Calculations on monoclinic diselenium pentoxide (Se2O5) (P2_1/c, #14) with HSE06+D3 yield a total magnetic moment per atom of 0.00 μ_B/atom.

With r²SCAN, we obtain for trigonal Hf7Ge2N10 (P-3m1, #164) a mean atomic volume of 11.8 Å3/atom.

With r2SCAN+rVV10, we obtain for tetragonal Ta2Fe2SnTe (P-4m2, #115) a mean atomic volume of 17.1 Å3/atom.

With Boltzmann equation in PET-MAD, on a structure that the potential relaxed and DFT didn't, we obtain for LiZnBeAlS4 (I-4) (temperature: 300) a mean phonon thermal conductivity κ_ph at room temperature from the Peierls-Boltzmann equation with a learned interatomic potential of 17.58 W/m-K, a BTE-calculated κ_latt in the direction of easiest heat flow at room temperature (ML interatomic potential) of 18.25 W/m-K, a Boltzmann-transport lattice thermal conductivity κ_l along the poorest-conducting direction at room temperature from a machine-learned force field of 16.25 W/m-K, a max/min LTC anisotropy at room temperature (MLIP-BTE) of 1.12, a mean phonon thermal conductivity κ_ph at room temperature for isotopically pure material (Boltzmann transport, machine-learned force field) of 18.43 W/m-K and an average fractional linewidth Γ/ω at room temperature from the phonon BTE with an ML potential of 0.76 %.

Calculations on trigonal SnNb6Se8 (P-3, #147) with r2SCAN, from the Fermi surface yield an average Drude plasma frequency of 1.88 eV.

Calculations on LuBiB15C11N15H26Te3 (P1) with r2SCAN+rVV10 yield a crystal density of 2.95 g/cm3.

Calculations on tetragonal Pd5GaI2 (I4/mmm, #139) with r²SCAN yield a crystal density of 8.32 g/cm3, an E_hull (compound itself excluded from the hull) of 11 meV/atom, a cohesive energy E_c of 3.58 eV/atom and a total DOS at the Fermi energy of 0.26 per eV per atom.

Calculations on monoclinic sodium cuprate(III) (NaCuO2) (C2/m, #12) (temperature: 300) with r2SCAN+U yield a c-axis lattice thermal conductivity at room temperature from the Boltzmann transport equation with r2SCAN+U of 7.44 W/m-K.

Calculations on Be7SiN6 (Pmm2) with DD-RSH-CAM yield a computed electronic band gap of 5.23 eV.

Calculations on hexagonal TiMoC2 (P6_3/mmc, #194) with r²SCAN yield an incompressibility of 314 GPa.

Calculations on monoclinic CdGe6Te7 (Cm, #8) with r2SCAN+rVV10 yield a crystal density of 6.29 g/cm3 and a cohesive energy E_c of 3.17 eV/atom.

With strained cells' levels (r2SCAN, without spin-orbit coupling), we obtain for triclinic OsMo2Te4 (P-1, #2) (temperature: 600, bands: hse06, carriers: electrons, doping: 19) a deformation potential Ξ of the conduction band of 0.9 eV.